Computed values

formula  symmetry  theory  V/N [Å^3/atom]
Au2CuFrSe2  C2/m  GGA-PBEsol  31